formula; space group; functional; calculated band gap [eV]
RhTa2S6; C2/m; rev-vdW-DF2; 0.0